First-principles data

Within GGA-PBEsol, Br2 O2 Pb3 (space group #12) is found to have a mean distance from the O site to its 5 nearest neighbours of 2.509 Å.
I2 O1 Pb3 Se1 (space group #8) was studied in HSE, where its mean distance from the O site to its 5 nearest neighbours equals 2.780 Å.